Simulation summary

At the r2SCAN meta-GGA level, GeO2 (space group P21/c) shows a shortest interatomic distance involving Ge of 1.741 Å.